Simulation summary

cubic spinel ZnAl2S4, aluminum self-interstitial, in the growth that favours it most | r2SCAN with HSE06 band edges | defect formation energy ΔH_D,q (q = +3, E_F = E_V) -2.90 eV | defect formation energy ΔH_D,q (q = +1, E_F = E_V) 1.50 eV | defect formation energy ΔH_D,q (q = 0, E_F = E_V) 4.20 eV | defect formation energy ΔH_D,q (q = -1, E_F = E_V) 7.26 eV
Co2O(PO4) (space group I41/amd), (001) surface, ending in half a plane of Co over 2 O | r2SCAN | specific surface energy 0.75 J/m²